First-principles data

With HISS+SOC, we obtain for CdZnBaO3 in Imm2 (remark: doubtful: it includes the strain energy of another functional's geometry) an energy of mixing from BaZn2O3 and BaCd2O3 in the Immm structure of 23.98 meV/atom.

With MACE-MPA-0 (machine-learned potential), we obtain for Cd3ZnBa2O6 in C2 (remark: doubtful: the cell and its end members may not have kept one structure) an energy of mixing from BaZn2O3 and BaCd2O3 in the Immm structure of 12.95 meV/atom.